Computed values

Measurements on WSi2 (I4/mmm) find a work function of 4.7 eV (300 K). The (100) facet of C11b tungsten disilicide (9.7-Å-thick slab) was studied in optB88-vdW, where its work function equals 5.13 eV.
The (100) facet of PtNiAl$_{2}$ (Pmn2$_{1}$) (4.1-Å-thick slab) was studied in PBEsol, where its work function equals 4.79 eV.